Within PBEsol, lithium replacing palladium (8-fold site) in orthorhombic CaPd3Sb4Sr2 [C222] (substituted fraction x = 1/9) is found to have a ΔE_sub of -0.18 eV.
Antimony replacing tin (site 2 of 3) in orthorhombic ordered Sn0.3Ge0.4Si0.3 [Imm2] (substituted fraction x = 1/9) was studied in PET-OMat-S (machine-learned potential), where its ΔE_sub equals 0.40 eV.
Arsenic replacing germanium in orthorhombic GeNTa3 [Cmcm] (substituted fraction x = 1/6) was studied in HSE06, where its ΔE_sub equals 0.08 eV.
Sn substituting for Ti (site 2 of 3) in Li2Ti6O13 [C2/m] (1 in 12) was studied in r²SCAN, where its ΔE_sub equals 5.08 eV.
Tellurium replacing selenium in tetragonal Pd3Se4 [I41/amd] (substituted fraction x = 1/16) was studied in HSE06, where its ΔE_sub equals -0.05 eV.
Palladium replacing silver in cubic AgInNi4 [F-43m] (substituted fraction x = 1/4) was studied in r²SCAN (remark: not the ground state; doubtful), where its ΔE_sub equals -0.67 eV.
Within PET-OMat-S (machine-learned potential), Hf substituting for Y in β-Y2Si2O7 [C2/m] (1 in 6) is found to have a ΔE_sub of 1.34 eV.
Tin replacing zinc in rhombohedral Ag3Al6Zn2 [R-3m] (substituted fraction x = 1/8) was studied in MACE-MPA-0 (machine-learned potential), where its ΔE_sub equals 0.58 eV.